{"formula": "regular network Ga-O bond near the interface of a-InGaZnO4 with an a-HfO2 overlayer", "case": "1.4 Å into the amorphous InGaZnO4 from interface 1, total charge 0, reaction: among the atoms of Ga-O + HF, a step that breaks Ga-O, In-O, In-O, In-O, In-F, In-O, In-O, Zn-O, Zn-O, O-Hf, O-Hf and Hf-O and forms Ga-F, Ga-O, Ga-O, Ga-O, In-O, In-O, In-O, In-O, Zn-O, O-Hf, Hf-O, Hf-O and Hf-H", "xc": "r2SCAN", "remark": "one path at one site in one model; a more direct path may be much lower; may include a change elsewhere in the stack; only H's modes are counted, with one too many at the saddle; not checked against measurements", "zero-point correction to the forward barrier (with hydrogen) [eV]": -0.004, "zero-point correction to the forward barrier (with deuterium) [eV]": -0.003, "zero-point correction to the reverse barrier (with hydrogen) [eV]": 0.005, "zero-point correction to the reverse barrier (with deuterium) [eV]": 0.003, "zero-point correction to the reaction energy (with hydrogen) [eV]": -0.009, "zero-point correction to the reaction energy (with deuterium) [eV]": -0.007}
{"formula": "bare Cu(111)", "case": "ordered monolayer of the phosphonic acid C6H2F5O3P (R-PO(OH)2 → RPO3H* + ½ H2, R = pentafluorophenyl), 3.04 molecules per nm², 1 per cell", "xc": "r2SCAN+rVV10 on rev-vdW-DF2 geometries", "remark": "not checked against measurements", "reaction energy per molecule (from the uncoated surface and the gas, negative if favourable) [eV]": -1.95, "work function of the uncoated surface [eV]": 4.94}
{"formula": "dissociative ionization of gaseous CoS by electron impact to give Co + S⁺ + 2 e⁻", "xc": "r2SCAN-D4//ωB97X-D3(BJ)", "remark": "not checked against measurements; the double hybrid and the other functionals disagree", "thermochemical threshold energy at 0 K [eV]": 14.32}
{"formula": "Cu2O(100) with a bridging OH density of 5.6 nm⁻², as a model of the native oxide on Cu", "case": "reaction [C4H9S]* + Ru(tmm)(CO)3 → [C4H9S]Ru(tmm)(CO)2* + CO (Ru(tmm)(CO)3 = tricarbonyl(trimethylenemethane)ruthenium) at a full inhibitor layer of butanethiol (bound by BuSH + OH* → C4H9S* + H2O; 5.6 per nm²), less one molecule per cell,, 10 Pa gas pressure, 1.43 nm² cell", "xc": "transition-state theory on rev-vdW-DF2//r2SCAN+rVV10", "remark": "not checked against measurements; from a constrained structure, not a true saddle; with estimated vibrations", "log10 of the rate constant of the reaction from the adsorbed state in s⁻¹ (250 °C)": -29.5}